DFT results

Compound & System & Method & Remark & Result \\
\hline
Cl substituting for Al at the metastable form of the coincidence interface of IrAl(110) with O-terminated α-quartz SiO2(0001) & one solute atom per 1.27 nm², matched at 10:6 surface cells, rotated by 0°, SiO2 strained by 1.4% and -0.6% & r2SCAN & this method missed its lab check; an idealized interface, with no sites tried inside the SiO2; the partner has distorted; the clean interface may be only metastable; the host has moments that may be an artifact; a lower, rearranged form isn't counted; the conductor would break within itself first; the fracture surfaces are metastable; the bare oxygen-rich face may have a lower form & Rice-Wang embrittlement energy per solute atom, signed negative for embrittlers and positive for cohesion enhancers, solute ending up on the IrAl fracture surface -4.57 eV; ΔW$_{sep}$/A, solute on the IrAl fracture surface -0.58 J/m^2 \\
Ru substituting for Al at the Σ3 (111)[1-10] symmetric tilt grain boundary in CsCl-type IrAl & one solute atom per 0.62 nm² & RPBE & not checked against measurements; the fracture surfaces are metastable & Rice-Wang strengthening energy per solute atom (positive = strengthening, negative = embrittling), solute left at its as-cleaved site 0.74 eV \\
interstitial C at the Σ9 (221)[1-10] symmetric tilt grain boundary in CsCl-type NiAl & one solute atom per 0.74 nm² & RPBE & not checked against measurements; the cut leaves faces that lie above the crystal's plain ones & change in Griffith work of interfacial separation per solute atom (Rice-Wang, negative if embrittling), solute at the energetically preferred site on either fracture surface -1.17 eV \\
W solute at the Σ3 (112)[1$\bar{1}$0] STGB in fcc Ir & 1 solute atom per 0.72 nm² & RPBE & only its sign in r2SCAN was checked against measurements & change in Griffith work of interfacial separation per solute atom (Rice-Wang, negative if embrittling), solute at the energetically preferred site on either fracture surface -0.26 eV \\
Al at the [1$\bar{1}$00](11$\bar{2}$4) STGB in hcp Ru (tilt axis [1$\bar{1}$00], boundary plane (11$\bar{2}$4)) & 1 solute atom per 0.65 nm² & r2SCAN & only its sign was checked against measurements; the host has moments that may be an artifact & change in Griffith work of interfacial separation per solute atom (Rice-Wang, negative if embrittling), solute at the energetically preferred site on either fracture surface -0.89 eV; change in work of separation per unit area (solute at its most stable site on either fracture surface) -0.22 J/m^2 \\
In-doped Cu Σ5 (310)[001] symmetric tilt grain boundary (fcc) & 1 solute atom per 0.81 nm² & RPBE & only its sign in r2SCAN was checked against measurements & change in Griffith work of interfacial separation per solute atom (Rice-Wang, negative if embrittling), solute at the energetically preferred site on either fracture surface -0.21 eV \\
S substituting for Co at the coincidence interface of B20 CoSi(001) with Ta-terminated WC-type TaN(0001) & one solute atom per 1.54 nm², with TaN strained -0.5% and -1.5% to fit a 8:21 surface-cell match at 0° rotation & r2SCAN & this method missed its lab check; an idealized interface, with no sites tried inside the TaN; the host has moments that may be an artifact; the interface was relaxed in a higher electronic state; a lower, rearranged form on a fracture surface isn't counted; the conductor would break within itself first & Rice-Wang embrittlement energy per solute atom, signed negative for embrittlers and positive for cohesion enhancers, solute ending up on the CoSi fracture surface -2.17 eV; ΔW$_{sep}$/A, solute on the CoSi fracture surface -0.23 J/m^2 \\
B substituting for Si at the coincidence interface of C54 TiSi2(001) with Si-terminated 3C-SiC(111) & one solute atom in 0.59 nm², cells matched 3:7 at the surfaces, in-plane twist 10.7°, SiC strains 1.6% and 1%, abc setting ordered shortest to longest & PBEsol & the same calculation in r2SCAN missed its lab check; an idealized interface, with no sites tried inside the SiC; includes a transfer of charge that parted faces wouldn't have & Rice-Wang embrittlement energy per solute atom, signed negative for embrittlers and positive for cohesion enhancers, solute ending up on the SiC fracture surface -0.87 eV \\
Si-site S at the commensurate tetragonal WSi$_{2}$(110)/TiN(111) heterointerface, N-terminated on the TiN side & one solute atom per 0.71 nm², with TiN strained 1.2% and 0.4% to fit a 4:9 surface-cell match at 0.2° rotation & RPBE & the same calculation in r2SCAN missed its lab check; an idealized interface, with no sites tried inside the TiN; the fracture surfaces are metastable & Rice-Wang embrittlement energy per solute atom, signed negative for embrittlers and positive for cohesion enhancers, solute ending up on the WSi$_{2}$ fracture surface -2.52 eV \\
interstitial O at the coincidence interface of Si-terminated CoSi2(111) with bcc Ta(110) & one solute per 1.22 nm² of interface, lattice-matched at 5:8 surface cells with a 24.7° twist, mismatch strain of 0.5% and -1.5% taken up by Ta & PBEsol & the same calculation in r2SCAN missed its lab check; an idealized interface, with no sites tried inside the Ta; the conductor would break within itself first & Rice-Wang embrittlement energy per solute atom, signed negative for embrittlers and positive for cohesion enhancers, solute ending up on the CoSi$_{2}$ fracture surface 1.24 eV \\
boron segregated at the Mo(110)∥TiN(001) coincidence interface & one solute atom per 0.84 nm², with TiN strained -1.9% and -4.1% to fit a 12:10 surface-cell match at 26.2° rotation & PBEsol & the same calculation in r2SCAN missed its lab check; an idealized interface, with no sites tried inside the TiN; the fracture surfaces are metastable & Δ(2γ_int) per solute atom in the Rice-Wang model, solute on the Mo fracture surface (negative = embrittling) 1.17 eV \\
Ti substituting for Co at the coincidence interface of Si-terminated CoSi2(111) with β-Si3N4(0001) & one solute atom per 0.49 nm², matched at 4:1 surface cells, rotated by 0°, Si3N4 strained by -1.2% and -1.2% & r2SCAN & this method missed its lab check; an idealized interface, with no sites tried inside the Si3N4; the fracture surfaces are metastable & Rice-Wang embrittlement energy per solute atom, signed negative for embrittlers and positive for cohesion enhancers, solute ending up on the CoSi$_{2}$ fracture surface 0.12 eV; ΔW$_{sep}$/A, solute on the CoSi$_{2}$ fracture surface 0.04 J/m^2 \\
bcc Mo Σ13 (510)[001] symmetric tilt grain boundary containing Re & 1 solute atom per 0.76 nm² & PBEsol & only its sign in r2SCAN was checked against measurements & change in Griffith work of interfacial separation per solute atom (Rice-Wang, negative if embrittling), solute at the energetically preferred site on either fracture surface 0.13 eV \\
interstitial B at the Σ9 (221)[1-10] symmetric tilt grain boundary in CsCl-type RuAl & one solute atom per 0.80 nm² & RPBE & not checked against measurements & change in Griffith work of interfacial separation per solute atom (Rice-Wang, negative if embrittling), solute at the energetically preferred site on either fracture surface -0.21 eV \\
H at the coincidence interface of Ru(0001) with bcc Ta(110) & one solute atom per 0.76 nm², matched at 6:5 surface cells, rotated by 19.5°, Ta strained by 0.2% and -1.8% & RPBE & the same calculation in r2SCAN missed its lab check; an idealized interface, with no sites tried inside the Ta; the conductor would break within itself first & Δ(2γ_int) per solute atom in the Rice-Wang model, solute on the Ta fracture surface (negative = embrittling) -0.72 eV \\
Ni at the Cu/TiN coincidence phase boundary with (111) planes facing each other and N-terminated TiN & one solute atom per 0.66 nm², with TiN strained -2.4% and -2.4% to fit a 4:3 surface-cell match at 30° rotation & RPBE & the same calculation in r2SCAN missed its lab check; an idealized interface, with no sites tried inside the TiN & Δ(2γ_int) per solute atom in the Rice-Wang model, solute on the Cu fracture surface (negative = embrittling) 0.08 eV \\
interstitial B atom at the 3C-SiC(111)/tetragonal MoSi$_{2}$(110) coincidence interface with Si termination on the SiC side & one solute atom per 0.71 nm², with SiC strained -2% and -2.3% to fit a 4:9 surface-cell match at 0.1° rotation & PBEsol & the same calculation in r2SCAN missed its lab check; an idealized interface, with no sites tried inside the SiC; a lower, rearranged form isn't counted; includes a transfer of charge that parted faces wouldn't have & Rice-Wang embrittlement energy per solute atom, signed negative for embrittlers and positive for cohesion enhancers, solute ending up on the SiC fracture surface -1.57 eV \\
oxygen atom occupying an interstitial hole at the (011) twin grain boundary in MnP-type NiSi & 1 solute atom per 0.66 nm² & PBEsol & not checked against measurements & Rice-Wang strengthening energy per solute atom (positive = strengthening, negative = embrittling), solute left at its as-cleaved site -2.47 eV \\
C at the Σ3 (111)[1-10] symmetric tilt grain boundary in fcc Rh & one solute atom per 0.75 nm² & PBEsol & only its sign in r2SCAN was checked against measurements & change in Griffith work of interfacial separation per solute atom (Rice-Wang, negative if embrittling), solute at the energetically preferred site on either fracture surface -0.65 eV \\
interfacial Nb in the Mo(110)/SiO$_{2}$(0001) coincidence interface (crystalline SiO$_{2}$, α-quartz structure, O-terminated) & one solute atom per 1.19 nm², with SiO$_{2}$ strained -0.9% and -4.3% to fit a 17:6 surface-cell match at 4.7° rotation & r2SCAN & this method missed its lab check; an idealized interface, with no sites tried inside the SiO2; the partner has distorted; the conductor would break within itself first; the fracture surfaces are metastable; the bare oxygen-rich face may have a lower form & Δ(2γ_int) per solute atom in the Rice-Wang model, solute on the Mo fracture surface (negative = embrittling) 0.52 eV; solute-induced change in work of separation, with the solute on the Mo side after fracture 0.07 J/m^2 \\
S replacing Ni at the Σ11 (113)[1$\bar{1}$0] STGB in fluorite-structure NiSi$_{2}$ & 1 solute atom per 0.72 nm² & RPBE & not checked against measurements & Rice-Wang strengthening energy per solute atom (positive = strengthening, negative = embrittling), solute left at its as-cleaved site -1.85 eV \\
fluorine at the Σ9 (114)[1$\bar{1}$0] symmetric tilt grain boundary in bcc tungsten & 1 solute atom per 0.85 nm² & RPBE & only its sign in r2SCAN was checked against measurements & Rice-Wang strengthening energy per solute atom (positive = strengthening, negative = embrittling), solute left at its as-cleaved site -4.01 eV \\
Cl_Mo at the (114)[1$\bar{1}$0] symmetric tilt grain boundary in C11b MoSi$_{2}$ & 1 solute atom per 0.81 nm² & RPBE & not checked against measurements; the fracture surfaces are metastable & change in Griffith work of interfacial separation per solute atom (Rice-Wang, negative if embrittling), solute at the energetically preferred site on either fracture surface -5.90 eV \\
Cl substituting for Si at the coincidence interface of tetragonal WSi2(110) with Si-terminated 3C-SiC(111) & one solute atom per 0.71 nm², with SiC strained -1.7% and -2.5% to fit a 4:9 surface-cell match at 0.2° rotation & r2SCAN & this method missed its lab check; an idealized interface, with no sites tried inside the SiC & Rice-Wang embrittlement energy per solute atom, signed negative for embrittlers and positive for cohesion enhancers, solute ending up on the WSi$_{2}$ fracture surface -1.92 eV; ΔW$_{sep}$/A, solute on the WSi$_{2}$ fracture surface -0.43 J/m^2 \\
Y substituting for Al at the (01-12) twin boundary in corundum Al2O3 & q = 0, 1 solute atom per 0.98 nm² & PBEsol & not checked against measurements & change in Griffith work of interfacial separation per solute atom (Rice-Wang, negative if embrittling), solute at the energetically preferred site on either fracture surface -1.09 eV \\
F_i at the C54-TiSi$_{2}$(001)/TiN(111) CSL interface (Ti-terminated TiN) & one solute atom in 1.38 nm², cells matched 7:19 at the surfaces, in-plane twist 4.2°, TiN strains -3.1% and -3.6%, abc setting ordered shortest to longest & r2SCAN & this method missed its lab check; an idealized interface, with no sites tried inside the TiN; may not be fully relaxed; the host has moments that may be an artifact; the interface was relaxed in a higher electronic state; the conductor would break within itself first & Rice-Wang embrittlement energy per solute atom, signed negative for embrittlers and positive for cohesion enhancers, solute ending up on the TiN fracture surface -2.33 eV; ΔW$_{sep}$/A, solute on the TiN fracture surface -0.27 J/m^2 \\
interstitial N at the coincidence interface of tetragonal MoSi2(110) with N-terminated TiN(111) & one solute atom per 0.71 nm², with TiN strained 0.9% and 0.6% to fit a 4:9 surface-cell match at 0.1° rotation & PBEsol & the same calculation in r2SCAN missed its lab check; an idealized interface, with no sites tried inside the TiN; the fracture surfaces are metastable & Rice-Wang embrittlement energy per solute atom, signed negative for embrittlers and positive for cohesion enhancers, solute ending up on the TiN fracture surface 0.37 eV \\
Si at the coincidence interface of Cu(111) with two sheets of graphene & one solute atom per 0.66 nm², matched at 12:13 surface cells, rotated by 16.1°, graphene strained by -1.5% and -1.5% & RPBE+D4 & the same calculation in r2SCAN missed its lab check; an idealized interface, with no sites tried inside the graphene & Δ(2γ_int) per solute atom in the Rice-Wang model, solute on the Cu fracture surface (negative = embrittling) -0.09 eV \\
Cl_Si at the (103)[010] symmetric tilt grain boundary in C11b WSi$_{2}$ & 1 solute atom per 1.00 nm² & r2SCAN & not checked against measurements & Rice-Wang strengthening energy per solute atom (positive = strengthening, negative = embrittling), solute left at its as-cleaved site -4.02 eV; solute-induced change in work of separation, without solute migration to a more stable surface site -0.65 J/m^2; surface segregation energy from a substitutional site in bulk WSi$_{2}$, solute left at its as-cleaved site (negative if bound) -5.66 eV \\
N-doped Ir(111)/bilayer graphene coincidence interface & one solute atom per 0.83 nm², matched at 13:16 surface cells, rotated by 13.9°, graphene strained by -0.5% and -0.5% & RPBE+D4 & the same calculation in r2SCAN missed its lab check; an idealized interface, with no sites tried inside the graphene & Rice-Wang strengthening potency per solute atom for solute remaining on graphene after fracture (negative for an embrittler) 4.57 eV \\
interstitial N at the Si-terminated NiSi$_{2}$(111) ∥ Ta-terminated WC-prototype TaN(0001) coincidence interface & one solute atom per 0.88 nm², with TaN strained -1% and -1% to fit a 7:12 surface-cell match at 10.9° rotation & r2SCAN & this method missed its lab check; an idealized interface, with no sites tried inside the TaN; the host has moments that may be an artifact; the conductor would break within itself first & Rice-Wang embrittlement energy per solute atom, signed negative for embrittlers and positive for cohesion enhancers, solute ending up on the TaN fracture surface -2.03 eV; ΔW$_{sep}$/A, solute on the TaN fracture surface -0.37 J/m^2 \\
P substituting for Al at the RuAl(110)/Si-terminated 3C-SiC(111) coincidence interface & one solute atom per 1.64 nm², with SiC strained 0.8% and -1.3% to fit a 13:20 surface-cell match at 16.1° rotation & r2SCAN & this method missed its lab check; an idealized interface, with no sites tried inside the SiC; the host has moments that may be an artifact; includes a transfer of charge that parted faces wouldn't have & Rice-Wang embrittlement energy per solute atom, signed negative for embrittlers and positive for cohesion enhancers, solute ending up on the SiC fracture surface 1.78 eV; ΔW$_{sep}$/A, solute on the SiC fracture surface 0.17 J/m^2 \\